DFT results

Crystal, Space group, System, Functional, Result
NaCuS, P6₃/mmc, -, r2SCAN, computed VBM–CBM gap 0.76 eV
Si₂TeSe₃, C2, -, r2SCAN, total magnetic moment per atom 0.00 Bohr magnetons per atom
caesium perrhenate, Pnma, -, r2SCAN, total magnetic moment per atom 0.00 Bohr magnetons per atom
La₅Ge₃C, P6₃/mcm, -, PBEsol, total magnetic moment per atom 0.00 Bohr magnetons per atom
KLi₂PS₄, I4̄2m, wavelength: 1064, "crystal optics for second-harmonic generation (r2SCAN's bands, shifted to HSE06's gap)", 1064 nm birefringence 0.004
La₂MoO₆, I4̄2m, -, r2SCAN+D4, total magnetic moment per atom 0.00 Bohr magnetons per atom
CsLu(CO₃)₂, R3̄m, -, "HSE06, of the electrons alone, at long wavelengths", n_max − n_min 0.172; index of refraction (n) 1.583
cadmium metagermanate ilmenite, -, -, "an independent-particle absorption spectrum (r2SCAN, shifted to HSE06's gap)", 589 nm birefringence 0.019; optical constant n at 589 nm 2.01; computed optical absorption edge minus bandgap 0.30 eV
MnRhBe2, Fm-3m, -, r2SCAN, total magnetic moment per atom 0.83 Bohr magnetons per atom
NaLuSi, F4̄3m, "temperature: 300, grain: 50", r2SCAN, "τ_4ph⁻¹/τ_tot⁻¹ for heat-carrying modes (r2SCAN-BTE, T = 300 K) 9 %; κ-weighted median phonon MFP (r2SCAN, BTE, 300 K) 212.3 nm; bulk-normalised phonon thermal conductivity κ_ph/κ_ph,bulk at grain size d = 50 nm and T = 300 K (r2SCAN) 26 %"
iron mononitride, F4̄3m, -, r2SCAN, formation enthalpy -0.15 eV per atom
In₄Se₃S, R3m, -, "r2SCAN+rVV10 with independent particles and HSE06's gap, at long wavelengths", long-wavelength birefringence in the independent-particle approximation 0.170; long-wavelength refractive index (IPA) 2.71
Ba₃ReN₄I, I4/mcm, -, r2SCAN, formation enthalpy -0.88 eV per atom
YRh₆Si₃P, P6̄m2, -, r2SCAN, calculated density 8.67 g cm⁻³; energy relative to the most stable decomposition products 19 meV per atom; atomisation energy per atom 5.95 eV per atom; density of states at the Fermi level 0.28 per eV per atom
C14 ZrAl2, P63/mmc, -, r2SCAN, solar-weighted absorptance of a planar surface 43 %; LSPR quality factor −ε′/ε″ (λ = 250 nm) 0.35; R at 250 nm 53 %; difference in %R between polarizations (λ = 250 nm) 1 points
LiGeBr₃, P6₃, -, r2SCAN+rVV10, "highest piezoelectric coupling k² for thickness-longitudinal vibration 30.1 %; piezoelectric charge coefficient d_33 along the direction of its maximum 35.1 pC/N; piezoelectric coefficient e_33 along the direction of its maximum 1.01 C/m2; max. clamped-film piezoelectric constant e31,f 0.28 C/m2; maximum longitudinal piezoelectric voltage coefficient 250.0 mV m/N; maximum energy harvesting figure of merit e31,f²/ε 0.6 GPa"